Task: estimate the scalar-relativistic PBE0 result for an isolated pair of neutral N and Pb atoms (lowest electronic state found, relative to the separate atoms) (remark: not checked against measurements; lacks spin-orbit coupling, which matters here).
Answer: interaction energy (0.8 Å apart) 183.0 eV, interaction energy (0.9 Å apart) 113.3 eV, interaction energy (1 Å apart) 70.67 eV, interaction energy (1.1 Å apart) 43.56 eV, interaction energy (1.2 Å apart) 26.07 eV and interaction energy (1.3 Å apart) 14.79 eV

Q: What does scalar-relativistic r2SCAN give for a free pair of neutral potassium and platinum atoms (lowest-energy state found, with respect to the isolated atoms) (remark: not checked against measurements; lacks spin-orbit coupling, which matters here)?
A: The interaction energy (1.6 Å apart) is 7.070 eV, the interaction energy (1.8 Å apart) is 1.257 eV, the interaction energy (2 Å apart) is -0.926 eV and the interaction energy (2.2 Å apart) is -1.719 eV.